| Compound | Functional | Remark | Result |
|---|---|---|---|
| 1L arsenene/iron(110) interface | r2SCAN+rVV10 | - | energy per unit area to separate the interface into unrelaxed slabs 1.799 J/m²; interfacial spacing 2.198 Å; contact work function 4.952 eV; vacuum level shift on adding the 2D layer -0.466 eV |
| Si1−xGex (x = 0.21875)–Si1−xGex (x = 0.03125) heterointerface on Si(001) | HSE06 + SOC | - | conduction band lineup (Si0.96875Ge0.03125 measured from Si0.78125Ge0.21875) -0.056 eV; valence band lineup (Si0.78125Ge0.21875 measured from Si0.96875Ge0.03125) 0.197 eV; calculated Eg(Si0.78125Ge0.21875) 0.956 eV; calculated Eg(Si0.96875Ge0.03125) 1.097 eV |
| amorphous Ta0.9Ge0.1O2.45 on a gallium nitride substrate | r2SCAN with hybrid band edges | a learned potential made the glass; this method failed a lab check: barrier for electrons | electron injection barrier 1.279 eV |
| GaAs0.625P0.25Sb0.125–In0.3125Al0.6875P0.875Sb0.125 heterointerface on GaAs(001) | HSE06 + SOC | - | conduction band lineup (In0.3125Al0.6875P0.875Sb0.125 measured from GaAs0.625P0.25Sb0.125) -0.049 eV; valence band lineup (GaAs0.625P0.25Sb0.125 measured from In0.3125Al0.6875P0.875Sb0.125) 0.491 eV; calculated Eg(GaAs0.625P0.25Sb0.125) 1.327 eV; calculated Eg(In0.3125Al0.6875P0.875Sb0.125) 1.769 eV |